First-principles data

DFT-HSE06 predicts that substitutional Zn on the Ti site in anatase (TiO2) (on 1 of 10 sublattice sites) has a substitution energy of 10.94 eV.

EAM (force field) gives Pt2PdNi3 in P3m1 (remark: without LO-TO splitting) an ω_max(Γ) of 276 cm⁻¹.

DFT-PBEsol gives the (11-20) facet of yttrium lutetium oxide YLuO3 in R3c, no. 161 (film thickness 8.5 Å) an EA of 2.36 eV.

DFT-HSE06 gives the (110) surface of CaNi2In2 in C2/m (11.1 Å film) (remark: doubtful: it includes the strain energy of another functional's geometry) a surface energy per unit area of 1.01 J/m².

DFT-r2SCAN gives substitutional Zn on the Mn site in L21 MnFe2Si (on 1 of 8 sublattice sites) (remark: doubtful) a DOS near EF (about ±0.4 eV) of 0.551 states/eV per atom, a spin polarisation of the electronic states near the Fermi level of 69.57 %, a total spin magnetic moment of the cell of 19.01 Bohr magnetons and a maximum atom-resolved spin moment of 2.947 Bohr magnetons.

MS-PBEl predicts that the nickel germanide Ni3Ge2 in P2/c, no. 13 has a DOS near EF (about ±0.4 eV) of 0.493 states/eV per atom.

DFT-HSE06 gives the neutral O interstitial in intermetallic ScZrRuGa in P4mm, no. 99 (supercell of 32 atoms) a DOS near EF (about ±0.4 eV) of 0.241 states/eV per atom.

DFT-r2SCAN predicts that a neutral vanadium self-interstitial in silver manganese vanadium selenide Ag3Mn3VSe8 in R-3m, no. 166 (supercell of 30 atoms) has a DOS near EF (about ±0.4 eV) of 0.379 states/eV per atom, a spin polarisation of the electronic states near the Fermi level of 96.79 %, a total spin magnetic moment of the cell of 31 Bohr magnetons and a maximum atom-resolved spin moment of 4.096 Bohr magnetons.

DFT (LDA) gives substitutional Mn on the In site in indium tin bromide InSnBr3 in R3c, no. 161 (on 1 of 6 sublattice sites) (remark: doubtful: it includes the strain energy of another functional's geometry) a substitution energy of 1.93 eV.

r2SCAN+rVV10 predicts that the (10-11) facet of RaAs2O6 in P-31m, no. 162 (film thickness 7.0 Å) has an EA of 2.29 eV.

DFT-PBEsol predicts that the neutral As vacancy (4-fold site) in calcium silver copper arsenide Ca2AgCu4As3 in P-4m2, no. 115 (supercell of 30 atoms) has a DOS near EF (about ±0.4 eV) of 0.326 states/eV per atom.

r2SCAN+rVV10 gives the neutral Pb vacancy in lead hafnium ruthenium oxide Pb2HfRuO6 in I4/m, no. 87 (supercell of 30 atoms) a DOS near EF (about ±0.4 eV) of 0.164 states/eV per atom, a spin polarisation of the electronic states near the Fermi level of -97.50 %, a total spin magnetic moment of the cell of 8 Bohr magnetons and a maximum atom-resolved spin moment of 1.591 Bohr magnetons.

r2SCAN+SOC predicts that the (100) surface of SrIrBN in P4/nmm (16.9 Å film) has a DOS near EF (about ±0.2 eV) of 0.391 states/eV per atom.

DFT-r2SCAN gives the cesium lithium manganese telluride CsLiMnTe2 in I-4m2, no. 119 (remark: not the ground state) a maximum atom-resolved spin moment of 4.554 Bohr magnetons.

mBEEF gives the neutral Zn vacancy (site 2 of 2) in rubidium zinc oxide Rb2Zn3O4 in C2/c, no. 15 (36-site supercell, all Δμ = 0 relative to the elemental phases) (remark: doubtful: it includes the strain energy of another functional's geometry) an E_f of 4.86 eV.

DFT-HSE06 predicts that the (11-20) facet of hafnium titanium nitride HfTiN2 in R-3m, no. 166 (film thickness 7.7 Å) (remark: doubtful: it includes the strain energy of another functional's geometry) has a surface energy per unit area of 2.87 J/m².

DFT-HSE06 predicts that Cu2SiTe4 in I-42m, no. 121 has a formation energy of -0.06 eV/atom.

DFT-PBEsol gives Ge4N4SO in Cm, no. 8 a formation energy of -0.42 eV/atom.

r2SCAN+D3(BJ)+SOC gives substitutional Ta on the Ti site (11-fold site) in titanium arsenide Ti2As in P31m, no. 157 (on 1 of 18 sublattice sites) a DOS near EF (about ±0.4 eV) of 0.834 states/eV per atom.

r2SCAN+SOC gives Ba substituting for Sr (site 2 of 2) in Sr3TaAl2O9 in P-3m1 (1 in 9) a DOS near EF (about ±0.4 eV) of 0.359 states/eV per atom.

WC gives a neutral K self-interstitial in KGeVCl6 in P312, no. 149 (supercell of 27 atoms) a total spin magnetic moment of the cell of 7 Bohr magnetons and a maximum atom-resolved spin moment of 2.086 Bohr magnetons.

PET-MAD-S 1.6+D3(BJ) (machine-learned potential) gives Zn2STe in I-42d, no. 122 an atomic volume of 23.3 Å³ per atom.

r2SCAN+D3(BJ) gives substitutional Sn on the As site in rubidium sodium arsenide Rb2NaAs in P6_3/mmc, no. 194 (on 1 of 8 sublattice sites) a total spin magnetic moment of the cell of 1 Bohr magnetons and a maximum atom-resolved spin moment of 0.381 Bohr magnetons.

SOGGA gives a sheet of ZrSnS2Te2 in Pm (1 layer) (remark: doubtful: it includes the strain energy of another functional's geometry) a formation energy of -0.67 eV/atom.

r2SCAN+rVV10 predicts that Nb4NiInC2 in P-6m2 has a DOS near EF (about ±0.2 eV) of 0.474 states/eV per atom.

HISS gives intermetallic FeNi6 in R-3, no. 148 a computed Eg of 0.00 eV.

DFT-PBEsol predicts that Sc5SiS5 in C2/m, no. 12 has an atomic volume of 19.0 Å³ per atom.

DFT-PBEsol predicts that a neutral Y vacancy (8-fold site) in Y3PtZn2 in P-3m1 (36-atom cell, from the pure elements) (remark: doubtful) has an E_f of 2.37 eV.

SCAN predicts that CuHg2AlSe4 in I-4 has a formation energy of -0.47 eV/atom.

DFT-PBEsol gives the (001) facet of intermetallic Ni6Cu5Al in Immm, no. 71 (film thickness 16.0 Å) a DOS near EF (about ±0.2 eV) of 0.943 states/eV per atom.

DFT (LDA) predicts that the (110) facet of intermetallic Hf2MoPd in Fm-3m, no. 225 (film thickness 4.6 Å) (remark: doubtful: it includes the strain energy of another functional's geometry) has a surface energy per unit area of 2.16 J/m².

DFT-PBEsol predicts that substitutional Sc on the Ta site in intermetallic Ta3W2Mo3 in R-3m, no. 166 (on 1 of 12 sublattice sites) has a DOS near EF (about ±0.4 eV) of 0.626 states/eV per atom.